Calculated properties

1. Al in place of Co at the CoSi(001) (B20) / TiN(111) (N-terminated) coincidence interface, one impurity atom per 1.15 nm², near-coincidence match of 6:15 surface cells, in-plane rotation 0°, misfit accommodated by straining TiN 1.5% and -2.4%: PBEsol (remark: not checked against measurements; an idealized interface, with no sites tried inside the TiN; the interface was relaxed in a higher electronic state; the solute relaxes over 1 Å off that site) lowest segregation energy, referenced to a substitutional site in bulk CoSi (negative values favour segregation) -2.14 eV